Computed values

[r2SCAN] baddeleyite (ZrO2), iron interstitial, ground-state configuration along the migration path (remark: a rival form or path lies close; not checked against measurements): relaxation volume (charge +3, Fermi level at the valence band top) = 6.7 Å³, relaxation volume (charge +3, Fermi level at the conduction band bottom) = 7.1 Å³
[DD-r2SCAN] cubic Y2O3, complex formed by aluminum on the yttrium site and aluminum on the yttrium site, most favourable atomic arrangement for each defect charge (remark: not checked against measurements): relaxation volume (charge 0) = -26.0 Å³, slope of the formation energy with tensile biaxial strain in the (001) plane (charge 0, minimum over orientations) = 190 meV/%, slope of the formation energy with tensile biaxial strain in the (001) plane (charge 0, maximum over orientations) = 356 meV/%, slope of the formation energy with tensile strain under uniaxial stress along [110] (charge 0, minimum over orientations) = 34 meV/%, slope of the formation energy with tensile strain under uniaxial stress along [110] (charge 0, maximum over orientations) = 202 meV/%